Calculated properties

Within r²SCAN, BiSb2Te3 (P-3m1, #164) is found to have a density of 6.69 g/cm^3, a ΔE vs. competing phases of 8 meV/atom, a cohesive energy of the solid of 2.51 eV per atom and an electronic density of states at the Fermi level N(E_F) of 0.02 per eV per atom.
NbSeS (P-3m1, #164) (no spin) was studied in r2SCAN+rVV10, where its density equals 5.44 g/cm^3, its cohesive energy of the solid equals 5.28 eV per atom and its electronic density of states at the Fermi level N(E_F) equals 0.972 per eV per atom.
Within r2SCAN+rVV10, lead osmium selenide (Pb31OsSe32) (Fmm2, #42) is found to have a density of 8.29 g/cm^3, a ΔE vs. competing phases of 54 meV/atom, a cohesive energy of the solid of 3.59 eV per atom and an electronic density of states at the Fermi level N(E_F) of 0.02 per eV per atom.
tin sulfide (Sn4S5) (I4/m, #87) was studied in HSE06+D3, where its density equals 5.06 g/cm^3 and its ΔE vs. competing phases equals 132 meV/atom.
Within HSE06, Ga7Fe8NiTe8O48 (C2, #5) is found to have a density of 6.12 g/cm^3 and a ΔE vs. competing phases of 80 meV/atom.
gadolinium copper oxide (GdCuO2) (R-3m, #166) was studied in r2SCAN+U+rVV10, where its density equals 6.60 g/cm^3 and its ΔE vs. competing phases equals 30 meV/atom.
Within r²SCAN, yttrium ruthenate pyrochlore is found to have a density of 6.25 g/cm^3, a ΔE vs. competing phases of -19 meV/atom and a cohesive energy of the solid of 6.16 eV per atom.
Within r2SCAN+rVV10, lithium metaarsenate (LiAsO3) (C2/c, #15) is found to have a density of 3.81 g/cm^3, a ΔE vs. competing phases of 54 meV/atom and a cohesive energy of the solid of 4.34 eV per atom. In experiments on it, the density is 3.66 g/cm³ (single crystal, pycnometry).
pyrochlore Ir2Ca2O7 was studied in r²SCAN, where its density equals 7.24 g/cm^3, its ΔE vs. competing phases equals -12 meV/atom, its cohesive energy of the solid equals 5.26 eV per atom and its electronic density of states at the Fermi level N(E_F) equals 0.45 per eV per atom.
holmium aluminum carbide (Ho3AlC3) (Pmma, #51) was studied in r2SCAN+rVV10, where its density equals 7.63 g/cm^3, its ΔE vs. competing phases equals -1 meV/atom and its electronic density of states at the Fermi level N(E_F) equals 0.27 per eV per atom.
Within r²SCAN, moganite (SiO2) (C2/c) is found to have a density of 2.63 g/cm^3, a ΔE vs. competing phases of -388 meV/atom and a cohesive energy of the solid of 6.47 eV per atom. Experimentally, SiO2 (phase not stated) has a cohesive energy of 445.8 kcal/mol (crystalline). Experimentally, SiO2 (α-tridymite) has a density of 2.27 g/cm³ (298 K).
Within r²SCAN, La4AuSi5O18 (P1) is found to have a density of 4.86 g/cm^3, a ΔE vs. competing phases of 136 meV/atom and a cohesive energy of the solid of 6.29 eV per atom.
Zr5Al3 (P63/mcm) was studied in r2SCAN+rVV10, where its density equals 5.39 g/cm^3, its ΔE vs. competing phases equals 67 meV/atom, its cohesive energy of the solid equals 5.53 eV per atom and its electronic density of states at the Fermi level N(E_F) equals 1.08 per eV per atom. Measurements on Zr5Al3 (phase not stated) find a density of 5.392 g/cm³ (X-ray density).
intermetallic MgRh2Ir (Imm2, #44) was studied in r²SCAN, where its density equals 12.34 g/cm^3, its ΔE vs. competing phases equals 7 meV/atom, its cohesive energy of the solid equals 5.20 eV per atom and its electronic density of states at the Fermi level N(E_F) equals 0.56 per eV per atom.
barium copper scandium oxide (Ba2CuScO4) (P4/mmm, #123) was studied in r²SCAN, where its density equals 5.47 g/cm^3, its ΔE vs. competing phases equals -40 meV/atom and its cohesive energy of the solid equals 5.70 eV per atom.
Within r²SCAN, Al7CrRu8O32 (P-1) is found to have a density of 5.50 g/cm^3, a ΔE vs. competing phases of 11 meV/atom and a cohesive energy of the solid of 5.48 eV per atom.
Within vdW-DF-cx, AlGeTe (R-3m, #166) is found to have a density of 4.50 g/cm^3 and a ΔE vs. competing phases of -28 meV/atom.
intermetallic YGa (Cmcm, #63) (no spin) was studied in r2SCAN+rVV10, where its density equals 5.57 g/cm^3, its cohesive energy of the solid equals 4.46 eV per atom and its electronic density of states at the Fermi level N(E_F) equals 0.828 per eV per atom.
Within r2SCAN+U+rVV10, vanadium molybdenum oxide (VMo2O6) (P42/mnm, #136) is found to have a density of 5.74 g/cm^3, a ΔE vs. competing phases of 13 meV/atom and an electronic density of states at the Fermi level N(E_F) of 0.20 per eV per atom.
Ti5Sn3 (Pnma) (no spin) was studied in r2SCAN+rVV10, where its density equals 6.53 g/cm^3, its cohesive energy of the solid equals 4.77 eV per atom and its electronic density of states at the Fermi level N(E_F) equals 0.793 per eV per atom.
As16S17 (P1, #1) was studied in r2SCAN+rVV10, where its density equals 3.38 g/cm^3, its ΔE vs. competing phases equals 27 meV/atom and its cohesive energy of the solid equals 3.21 eV per atom.
thorium monoarsenide (ThAs) (Fm-3m, #225) was studied in r²SCAN, where its density equals 9.39 g/cm^3, its ΔE vs. competing phases equals -233 meV/atom, its cohesive energy of the solid equals 6.00 eV per atom and its electronic density of states at the Fermi level N(E_F) equals 0.65 per eV per atom.
VBiSb14Te24 (Cm, #8) was studied in r2SCAN+rVV10, where its density equals 6.43 g/cm^3, its ΔE vs. competing phases equals 7 meV/atom, its cohesive energy of the solid equals 2.83 eV per atom and its electronic density of states at the Fermi level N(E_F) equals 0.22 per eV per atom.
niobium aluminum carbide (Nb3AlC) (Pm-3m, #221) was studied in r²SCAN, where its density equals 6.68 g/cm^3, its ΔE vs. competing phases equals 298 meV/atom, its cohesive energy of the solid equals 6.33 eV per atom and its electronic density of states at the Fermi level N(E_F) equals 1.15 per eV per atom.